BaGe2Ni (space group Cmcm)
functional: r2SCAN meta-GGA
volume: 22 Å³/atom